| Crystal | Symmetry | Case | Method | Remark | Result |
|---|---|---|---|---|---|
| MnPt5 | #65 | (100)-oriented surface, 7.7 Å film | MGGAC | - | magnetic moment 0.84 μ_B/atom |
| HfZr12Al3 | P4/mmm | neutral Zr vacancy (site 1 of 5), 32-atom cell | rMS-RPBEl | - | N(E) within ~0.4 eV of EF 1.057 states/eV per atom |
| HgZn3S3Se | #160 | (11-20)-oriented surface, 3.9 Å film | PBEsol | - | ionization energy 5.89 eV |
| Mn2CoAl | #216 | - | SCAN | - | formation enthalpy -0.20 eV per atom |
| Mg6RhIn2 | #157 | neutral In vacancy, 54-atom cell, from the pure elements | HSE06 | doubtful: it includes the strain energy of another functional's geometry | defect formation energy 1.01 eV |
| kesterite-type CZGS | - | substitutional Ir impurity at the Zn site, 1 in 4 | r²SCAN | - | ΔE_sub 3.01 eV |
| NbVMo3 | Cmcm | - | HSE06 | doubtful: it includes the strain energy of another functional's geometry | formation enthalpy -0.11 eV per atom |
| In4AlN3P2 | #160 | - | PET-OMat-S (machine-learned potential) | - | second-order elastic constant C44 33.54 GPa; Poisson's ratio (Hill) 0.338; empirical Vickers hardness estimate 4.810 GPa; polycrystalline longitudinal sound velocity 4.961 km/s; polycrystalline transverse sound velocity 2.455 km/s; Debye temperature from elastic constants 310.0 K |